When the reaction O-H* + HfCl4 → O-HfCl3* + HCl at a full inhibitor layer of butanethiol (bound by BuSH → C4H9S* + H*; 0.7 per nm²) on dried amorphous SiO2, with strained, exposed Si and 1.4 free OH per nm² (1.45 nm² cell) is calculated with optB88-vdW//r2SCAN+rVV10 (remark: not checked against measurements; one patch of a glass that a learned potential made; the slab has a lower form), the transition-state energy (relative to the separated reactants) is -0.33 eV, the activation barrier (from the adsorbed state) is 0.72 eV, the shift of the transition-state energy by the inhibitor (inhibited less uninhibited surface, each at its best site) is 0.10 eV, the reaction energy (from the separated reactants to the adsorbed products) is -0.47 eV and the reaction energy (from the separated reactants to the separated products) is -0.20 eV. When the reaction MoO2Br* + H2 → MoHOBr(OH)* on β-Si3N4(0001) with 6.0 OH and 6.0 NH per nm², carrying the product of O-H* + MoO2Br2 → O-MoO2Br* + HBr (1.50 nm² cell) is calculated with HSE06-D3(BJ)//r2SCAN+rVV10 (remark: not checked against measurements; the reference surface relaxed to a lower form; the slab has a lower form), the transition-state energy (relative to the separated reactants) is 1.50 eV and the reaction energy (from the separated reactants to the adsorbed products) is 0.16 eV.